We ran r2SCAN+D3(BJ) on C2H4S2 [Pna21] (+1.5% shear strain between [010] and [100]) (remark: doubtful: the cell may not be fully relaxed) and found that its electron band mass is 2.37 m₀.
We ran PET-OMat-S (machine-learned potential) on Na9NTe3 [Pm-3m] and found that its polycrystalline longitudinal elastic wave velocity v_l is 3.772 km/s, its isotropic aggregate V_S is 2.186 km/s and its Debye temperature derived from elastic moduli is 243.0 K.
When rhombohedral Sc₂FeVO₆ [R3] (-2.4% biaxial strain in the (0001) plane) is calculated with PET-OMat-S (machine-learned potential), the V/N is 11.0 Å³ per atom.
When Pb2HfZrO6 [Fm-3m] is calculated with HISS, the calculated band gap is 4.05 eV.
When triclinic ZnInGaSe₃Te [P1] is calculated with PET-OMAD-S (machine-learned potential), the V/N is 26.8 Å³ per atom.
We ran HSE06 on orthorhombic Mg₂AlSi₂ [Immm] (-1.6% uniaxial strain along [010]) and found that its V/N is 17.9 Å³ per atom.
We ran LDA on tetragonal Ti₃Ga [I4/mmm] (+2% biaxial strain in the (001) plane) and found that its density of states within about 0.2 eV of the Fermi energy is 1.022 states/eV per atom and its average v_F is 2.344 10⁵ m/s.
We ran DSH on tetragonal Mg₂SnSiN₄ [I4̄2m] (+0.5% uniaxial strain along [001]) and found that its onset of the high-absorption region (α ≥ 10/μm) is 4.739 eV, its reflectance at 589 nm is 13.02 %, its RI at 589 nm is 2.129, its absorption index k at 589 nm is 0.000, its RI at 193 nm is 2.807 and its absorption index k at 193 nm is 0.767.
We ran Hartree-Fock on tetragonal ZnTe [P4₂/mnm] (+3% shear strain between [110] and [001]) and found that its onset of the high-absorption region (α ≥ 10/μm) is 8.471 eV, its reflectance at 589 nm is 10.85 %, its RI at 589 nm is 1.982, its absorption index k at 589 nm is 0.000, its RI at 193 nm is 2.274 and its absorption index k at 193 nm is 0.000. When unstrained ZnTe (zincblende, F-43m) is measured, the refractive index is 2.8 (at 1030 nm).
When rhombohedral TiSiC₂ [R3m] is calculated with rSCAN, the formation enthalpy is -0.21 eV atom⁻¹.
When orthorhombic Ca₂HgO₃ [Immm] is calculated with PBEsol (remark: without LO-TO splitting), the highest optical phonon frequency at Γ is 387 cm-1.
We ran PBEsol on tetragonal Ta₅W₃ [P4/mmm] (-1.6% uniaxial strain along [001]) and found that its density of states within about 0.2 eV of the Fermi energy is 0.875 states/eV per atom, its E_strained − E_unstrained is 2.920 meV per atom and its applied uniaxial stress (σ > 0 for tension) is -3.546 GPa.
We ran rev-vdW-DF2 on orthorhombic K₂CuAgHf₂O₆ [Amm2] and found that its formation enthalpy is -2.28 eV atom⁻¹.
When monoclinic CCl₃F₃Si [C2/m] is calculated with r²SCAN (remark: doubtful: it includes the strain energy of another functional's geometry), the formation enthalpy is -1.54 eV atom⁻¹.
We ran r²SCAN on Li2BeSnSe4 [I-4] (at 0.5 GPa) (remark: doubtful) and found that its electron band mass is 0.37 m₀.
When T-phase BiFeO₃ is calculated with r2SCAN+rVV10, the net magnetic moment μ is 0.00 μ_B/atom. Measurements on BiFeO3 (perovskite) find a saturation moment per atom of 0.01 μB (in a saturating field, 5 K, weak ferromagnetism of canted antiferromagnet, epitaxial film, SQUID magnetometry).